First-principles data

When the reaction Al* + 3 HCOOH(g) → Al vacancy holding 3 H + Al(HCOO)3(g) at a top Al atom (originally bonded to 3 O) on clean (0001) facet of α-Al2O3 (1.37 nm² cell) is calculated with r2SCAN+rVV10 (remark: this method missed its lab check on which materials etch), the overall reaction energy per atom removed is -2.22 eV.
When the reaction Al* + 3 F* + 2 SiH4(g) → AlH2F(g) + 2 SiH3F(g) at the added Al atom (originally bonded to 5 F) on α-AlF3(01-12) with one added AlF3 unit (1.92 nm² cell) is calculated with rev-vdW-DF2//r2SCAN+rVV10 (remark: r2SCAN+rVV10 missed its lab check on which materials etch), the overall reaction energy per atom removed is 3.94 eV.